Simulation summary

metal-insulator-metal stack of monoclinic (010) HfO<sub>2</sub> with (001) TiN electrodes and an additional oxygen dose of 7.5 × 10¹⁴ atoms/cm², Ti atom (bonded to 4 N at 1.90 to 2.22 Å and 2 O at 2.02 to 2.31 Å; 2.6 Å from the defect's centre; in the electrode's outer plane) at an N vacancy (in the electrode's outer plane) in a stack | LAK ΔSCF on r2SCAN geometries (remark: atoms' shifts narrowly missed their lab check; one small model of the interface; includes a wider rearrangement of the stack; atoms move off their sites) | Ti 2p CLS vs. the same atom with the defect absent -0.59 eV
rutile titanium dioxide, magnesium substituting for titanium (MgTi), charge -2, atom: Ti with 6 O at 1.88 to 2.00 Å, 2.9 Å from the defect | PBEsol ΔSCF on r2SCAN geometries (remark: such values missed their lab check, which had only other elements) | change in titanium 2p binding energy from its perfect-crystal value -0.14 eV